DFT results

beta-PtZr | AM05 (remark: doubtful: it includes the strain energy of another functional's geometry) | formation energy -0.88 eV per atom; vs measured: PtZr (Cmcm): formation enthalpy -0.99 eV/atom
NiMn2S4 in #12 | PBEsol (remark: not the ground state) | formation energy -0.63 eV per atom
LiAgSnN2 in #115 | SevenNet-l3i5 (machine-learned potential) | formation energy 0.28 eV per atom
Pt2Co2GeSi3 in #6 | MACE-MPA-0 (machine-learned potential) | formation energy -0.56 eV per atom
AgHgAl2O4 in #187 | SCAN | formation energy -2.17 eV per atom
LaScAg2Cd2As4 in P3m1 | r2SCAN | formation energy -0.71 eV per atom
AuCu2Ag in #123 | RPA@r²SCAN (remark: doubtful: it includes the strain energy of another functional's geometry) | formation energy -0.02 eV per atom
Hf3TaNi4 in #123 | TM (remark: doubtful: it includes the strain energy of another functional's geometry) | formation energy -0.30 eV per atom
Al2SnGeO7 in #8 | PBEsol | formation energy -2.28 eV per atom
TiNbRh6In4 in #65 | r2SCAN | formation energy -0.56 eV per atom
MnRuIrGa in R3m | HSE06 (remark: doubtful: it includes the strain energy of another functional's geometry) | formation energy -0.48 eV per atom
In3PAsSb in #156 | PBEsol | formation energy -0.11 eV per atom
La2AlGaO6 in R-3 | HSE06 | formation energy -3.17 eV per atom
In4CaBi2 in #12 | r2SCAN (remark: doubtful: it includes the strain energy of another functional's geometry) | formation energy -0.18 eV per atom
SrMg5Bi4 in P-3m1 | LDA (remark: doubtful: it includes the strain energy of another functional's geometry) | formation energy -0.46 eV per atom
HfTaVN3 in #156 | r2SCAN | formation energy -1.37 eV per atom
Y2ScAlN4 in #25 | LDA (remark: doubtful: it includes the strain energy of another functional's geometry) | formation energy -2.08 eV per atom
MgYIr4 in F-43m | r2SCAN | formation energy -0.61 eV per atom
Cs2RbMg12As9 in #65 | PET-MAD-S 1.6 (machine-learned potential) | formation energy -0.83 eV per atom
CoIrF6 in P-3 | GAM (remark: doubtful: it includes the strain energy of another functional's geometry) | formation energy -1.57 eV per atom
TiMnSe8 in #89 | MACE-MPA-0 (machine-learned potential) | formation energy -0.36 eV per atom
D022 InPd3 | PET-OMat-S (machine-learned potential) | formation energy -0.46 eV per atom
Y6WSe12 in #148 | PBEsol | formation energy -1.44 eV per atom
AsSb in #186 | RPA@r²SCAN | formation energy 0.26 eV per atom